DFT results

crystal  system  functional  remark  result
gaseous BH2Ph  name: phenylborane  ωB97X-D3(BJ)  -  zero-point energy 3.070 eV
the gas-phase dissociation SnF4(NMe3)⁺ (in loosely held pieces) → SnF3(NMe3) + F⁺  -  ωB97M-V//ωB97X-D3(BJ)  not checked against measurements  dissociation energy at 0 K 13.24 eV
the reaction MeCpH* → (MeCp)* + H* on Pt(111)  MeCpH: 1-methylcyclopentadiene  harmonic transition-state theory on rev-vdW-DF2  this method missed its lab check on barriers  log10 of the forward rate constant in s⁻¹ (200 °C) 8.0; log10 of the forward rate constant in s⁻¹ (300 °C) 9.1; log10 of the forward rate constant in s⁻¹ (400 °C) 9.8; log10 of the backward rate constant in s⁻¹ (300 °C, per site at unit coverages) 6.2; log10 of the reaction probability per collision from the gas (300 °C) 0.0
Ta_Al at the 180° (10-10) domain wall in wurtzite AlN  zigzag inversion domain boundary (IDB*), charge state q = +2, one defect per 185 Å² of wall, planar wall motion  HSE06 on r2SCAN+rVV10 geometries  not checked against measurements; uncorrected for its images' field, which can attract the wall  barrier for the wall to step through the defect (easier direction) 5.055 eV; barrier for the wall to step through the defect (harder direction) 5.227 eV; highest overall climb for the wall to pass the defect (easier direction) 6.061 eV; highest overall climb for the wall to pass the defect (harder direction) 6.061 eV
Y-doped rutile TiO$_2$ with 2 Y replacing Ti and 1 O vacancy per 8 formula units  lowest-energy config. found, fully strained (101) epi film on MoO$_2$, SG P1  r2SCAN+rVV10  not checked against measurements  strain energy relative to the stress-free cell 6.7 meV per formula unit; mean in-plane stress (positive if tensile) 0.2 GPa; strain imposed on the film's plane through the basal lattice constant (positive if tensile) 2.34 %; strain imposed on the film's plane through lattice constant c (positive if tensile) -11.35 %
diamond cubic Si  (Zn$_{Si}$ + Zn$_{Si}$) complex, charge +1, spin 1/2, about C2h symmetry, nucleus: Si with 3 Si at 2.34 to 2.36 Å and 1 Zn at 2.37 Å, with the most spin, mean of 2 alike  PBEsol on HSE06 geometries  probably depends on the cell's size; sensitive to the k-mesh  net spin on the atom (in its Voronoi cell) 0.076 electrons
gaseous MoCl4Br  name: bromotetrachloromolybdenum  binary-encounter-Bethe (BEB) theory on Hartree-Fock orbitals with an ωB97M-V threshold  not checked against measurements; its ionization threshold is unsure; Hartree-Fock's electronic state may differ from DFT's  electron-impact ionization rate coefficient (Maxwellian electrons, kT = 2 eV) 3.2e-16 m³/s; electron-impact ionization rate coefficient (Maxwellian electrons, kT = 3 eV) 3.1e-15 m³/s; electron-impact ionization rate coefficient (Maxwellian electrons, kT = 5 eV) 2.3e-14 m³/s; electron-impact ionization rate coefficient (Maxwellian electrons, kT = 10 eV) 1.3e-13 m³/s
amorphous In-Ga-Zn oxide (In:Ga:Zn = 2:1:3)  O atom (neighbours Zn at 1.96 Å (which has 4 O), Zn at 1.98 Å (4 O), In at 2.08 Å (5 O), In at 2.51 Å (6 O)), defect-free, quenched sample 2  LAK ΔSCF on r2SCAN geometries  not checked against measurements; a learned potential made the glass  core-level O 1s binding-energy shift (relative to its element's mean in the defect-free film) -0.19 eV
the gas-phase reaction MoCpMe(CO)3 + NH3 → MoMe(NH2)(CO)3 + CpH  -  PBE0-D3(BJ)  not checked against measurements  reaction enthalpy at 298 K 200.7 kJ/mol; reaction entropy at 298 K and 1 bar 47 J/(mol K)
CH$_3$C(O)CHCO on the (111) surface of copper  -  rev-vdW-DF2  -  zero-point energy change on adsorption 0.02 eV; net Bader charge on the adsorbate -0.89 e; work function change on adsorption (one adsorbate per 0.9 nm²) -0.46 eV; highest harmonic wavenumber of the adsorbate 3053 cm-1
N on O's site in amorphous In-Ga-Zn oxide (In:Ga:Zn = 3:2:1)  at an O site originally bonded to Zn at 2.01 Å, In at 2.04 Å, In at 2.10 Å  DFT-HSE06  a learned potential made the glass; not checked against measurements, and a related check on crystals missed; a single hole may be bound too weakly; one site in one model  transition level below conduction band (+1/0) 0.58 eV; transition level below conduction band (0/-1) 0.96 eV; transition level above valence band (+1/0) 1.60 eV; transition level above valence band (0/-1) 1.22 eV
hexagonal La$_2$O$_3$  (N$_{O}$ + N$_{O}$) complex, energetically preferred configuration in each charge state  DFT-HSE06  the pair may not be bound; not checked against measurements  lowest principal value of the elastic dipole (positive if it expands the crystal) (charge -2, Fermi level at the valence band top) 3.4 eV; middle principal value of the elastic dipole (positive if it expands the crystal) (charge -2, Fermi level at the valence band top) 10.0 eV; highest principal value of the elastic dipole (positive if it expands the crystal) (charge -2, Fermi level at the valence band top) 10.4 eV
H$_2$O$_2$ + Ge(OH)$_3$(OGeF$_2$(OH)) → GeF$_2$(OH)(OOH) + Ge(OH)$_4$ (in water)  purely implicit solvation in pure water, undissociated molecules at 1 M  ωB97M-V/SMD//B3LYP-D4  checked against only a few measurements  Gibbs energy of reaction at 25 °C 24.8 kJ/mol; electronic energy of reaction 31.2 kJ/mol
beta-Si$_3$N$_4$  point defect Ge$_{N}$, 3-coordinate N site, mean N–Si bond length 1.74 Å, spin-only moments 1 μB (charge 0) and 0 μB (charge -1), charge 0 in a higher-lying local minimum  HISS  one charge is never the lowest (negative U); it has rearranged away from the named sites  mass-weighted displacement ΔQ between the charge states (0/-1) 6.49 amu^½ Å; largest displacement of an atom between the charge states (0/-1) 0.71 Å
amorphous In-Ga-Zn-O (In:Ga:Zn = 2:1:1)  O atom (bonded to 2 In, 1 Ga and 1 Zn; 3.30 Å from the defect) at an O vacancy (charge 0; the missing O was bonded to 2 Ga and 1 Zn; nearest metals Zn at 1.5 Å, Ga at 1.6 Å, Ga at 2.3 Å, Ga at 2.5 Å and Ga at 3.4 Å)  HSE06 on r2SCAN geometries  such values missed their lab check; a learned potential made the glass  quadrupole coupling C_Q of ¹⁷O 2.54 MHz
intermediate in the gas-phase exchange of ligands between Hf(CH$_3$O)$_4$ and AlH$_3$ to give HfH(CH$_3$O)$_3$ and AlH$_2$(CH$_3$O)  singlet, both breaking and forming bonds present  ωB97X-D3(BJ)  -  Al-O distance (bond that the reaction forms) 1.84 Å; Al-O Mayer bond order (bond that the reaction forms) 0.62
the reaction AlH2(acac)* → AlH2* + acac* on Ir(111)  acac: acetylacetonate  harmonic transition-state theory on rev-vdW-DF2  this method missed its lab check on barriers; the path may rise further; the barrier may be far too high, as the path may not begin at the reactant's lowest pose; only an estimate, as no saddle converged  log10 of the reaction probability per collision from the gas (300 °C) -4.3
gas-phase formation of CH$_3$N(CH$_3$)SiH$_2$SiCl$_3$ and H$_2$ from SiH$_3$N(CH$_3$)$_2$ and SiHCl$_3$ by silylation  -  r2SCAN-D4//ωB97X-D3(BJ)  not checked against measurements  reaction enthalpy at 298 K -3.5 kJ/mol
low-density non-crystalline InGaZnO$_4$ (mass density 4.75 g/cm³)  Ga atom (bonded to 4 O at 1.80 to 1.91 Å), pristine, quenched model 6  HSE06 on r2SCAN geometries  such values missed their lab check; a learned potential made the glass  quadrupole coupling C_Q of ⁷¹Ga -26.1 MHz
alpha-Al$_2$O$_3$  (H$_{i}$ + O$_{i}$) complex, charge 0, spin 1/2, about C1 symmetry, nucleus: Al with 6 O at 1.82 to 2.04 Å, 2.31 Å from the atom with the most spin  DFT-HSE06  this charge is never the stable one  quadrupole coupling eQVzz/h of ²⁷Al 6.55 MHz; field-gradient asymmetry η 0.77; net spin on the atom (in its Voronoi cell) -0.006 electrons; net s spin on the atom (in its PAW sphere) -0.002 electrons; net p spin on the atom (in its PAW sphere) -0.003 electrons; net d spin on the atom (in its PAW sphere) -0.001 electrons
B substituting for Si at the coincidence interface of Si-terminated CoSi2(111) with Si-terminated 3C-SiC(111)  one solute atom per 1.10 nm², matched at 9:13 surface cells, rotated by 13.9°, SiC strained by 1.5% and 1.5%  DFT-r2SCAN  not checked against measurements; an idealized interface, with no sites tried inside the SiC; the solute relaxes over 1 Å off that site  segregation energy from a substitutional site in bulk CoSi2 (negative if bound) (most stable site) -1.02 eV
splitting of Si$_3$H$_8$* into SiH$_3$SiH$_2$* and SiH$_3$* on the TaSi$_2$(10-12) surface with silicon as the outermost layer  -  optB88-vdW//rev-vdW-DF2  not checked against measurements  reaction energy (each species adsorbed separately) -1.01 eV
loss of one Cl atom from adsorbed AlH(CH$_3$)$_2$Cl to the Al/Ni-terminated NiAl(110) surface, leaving AlH(CH$_3$)$_2$* and Cl*  -  optB88-vdW//rev-vdW-DF2  the same calculation in rev-vdW-DF2 missed its lab check  activation barrier from the adsorbed reactant 0.42 eV
hydroxylated (-111) surface of monoclinic HfO$_2$ with 2.3 terminal OH/nm² and 2.3 bridging OH/nm²  band of the bend of OH bonded to two Hf (the 3rd highest in wavenumber of 3 such; one mode per cell) at the reacting site after the step O-H* + MoO2Cl2 → O-MoO2Cl* + HCl, computational cell 1.3 nm² in area  rev-vdW-DF2  such values missed their lab check in r2SCAN+rVV10; the product may have lower forms  harmonic wavenumber 592 cm-1
methylated amorphous SiO2 (a model of SiOCH), with 2.8 Si-CH3 and 1.4 OH per nm², carrying the product of O-H* + Ru(tmm)(CO)3 → O-Ru(CO)3(tmm·H)*  reaction Ru(CO)3(tmm·H)* + H2 → RuH(CO)3* + tmm·H2, 1.45 nm² cell, gas at 10 Pa  transition-state theory on r2SCAN+rVV10  not checked against measurements; one patch of a glass that a learned potential made; the precursor's own reaction is doubtful; the slab may have a lower form  log10 of the net rate per site in s⁻¹, ignoring competing reactions (150 °C) -10.6; log10 of the net rate per site in s⁻¹, ignoring competing reactions (250 °C) -8.1; log10 of the net rate per site in s⁻¹, ignoring competing reactions (350 °C) -6.3; log10 of the net rate per site in s⁻¹, ignoring competing reactions (450 °C) -5.1
the gas-phase reaction Co(triaz)3 → Co(triaz)2 + triaz  triaz: 1,3-diisopropyltriazenido  a collision-limit estimate on ωB97M(2)//PBE0-D3(BJ)  not checked against measurements; the functionals disagree widely; far from the other functionals; a ground state's spin is unsure  log10 of an upper bound on the high-pressure rate constant in s⁻¹ (200 °C) -6.6; log10 of an upper bound on the high-pressure rate constant in s⁻¹ (300 °C) -1.0; log10 of an upper bound on the high-pressure rate constant in s⁻¹ (400 °C) 3.0
AlN(0001) with OH (θ = 3/4) and H$_2$O (θ = 1/4) coadsorbed on separate top-layer Al atoms  Cl atom (no bond to the surface; accepting 3 H bonds from O) of reacted HfCl4 (split into Cl3Hf (on O) and Cl (with no bond to the surface)), adsorbate coverage of 1.00 per nm²  r2SCAN ΔSCF on r2SCAN+rVV10 geometries  not checked against measurements; the slab has an unscreened polarization field; the surface is metastable, as it has a lower form; other products may be lower  core-level Cl 2p3/2 binding-energy shift (relative to Cl bonded to Hf in gaseous HfCl4) -3.99 eV; initial-state part of the Cl 2p3/2 shift (relative to Cl bonded to Hf in gaseous HfCl4) -2.99 eV; final-state (screening) part of the Cl 2p3/2 shift (relative to Cl bonded to Hf in gaseous HfCl4) -1.00 eV
*CH$_2$C → *CH$_2$ + *C on β-Mo$_2$N(001) (Mo/N-terminated)  -  RPBE//rev-vdW-DF2  not checked against measurements  reaction energy (each species adsorbed separately) 0.02 eV
polar orthorhombic (Pca21) Hf0.5Zr0.5O2 with Ce on 6.25% of the cation sites  (001) film at -1% biaxial strain, one quasi-random Hf15Zr15Ce2O64 cell, uniform polarization reversal with the polar and spacer layers swapping roles  DFT-r2SCAN  the same calculation in r2SCAN+rVV10 missed its lab check; real films switch at far lower fields  intrinsic coercive field from the path's steepest slope (forward) 12.6 MV/cm; intrinsic coercive field from the path's steepest slope (backward) 12.2 MV/cm
(CH$_3$)$_3$CNH$_2$(a) → (CH$_3$)$_3$CNH(a) + H(a) on the Si-terminated (110) face of Mo$_5$Si$_3$  -  harmonic transition-state theory on r2SCAN+rVV10//rev-vdW-DF2  the same calculation in rev-vdW-DF2 missed its lab check on barriers  log10 of the forward rate constant in s⁻¹ (200 °C) 5.6; log10 of the forward rate constant in s⁻¹ (300 °C) 6.8; log10 of the forward rate constant in s⁻¹ (400 °C) 7.6; log10 of the backward rate constant in s⁻¹ (300 °C, per site at unit coverages) -1.5; log10 of the reaction probability per collision from the gas (300 °C) -1.5
single Ru adatom on a pseudomorphic two-layer Rh film on Ru(0001)  -  RPBE  the same calculation in r2SCAN+rVV10 missed its lab check on metal adatoms; functionals disagree on its spin; the added element's arrangement is assumed  adsorption energy from the free atom (negative if bound) -4.318 eV
clean cobalt (0001) surface  ordered monolayer of the amine C6H7N (R-NH2 → RNH2*, R = phenyl), molecular coverage 4.76 nm⁻², 2 per periodic cell  rev-vdW-DF2  not checked against measurements; uncertain by about 0.2 μB  change in the ferromagnetic slab's spin moment on coating -0.2 μB per molecule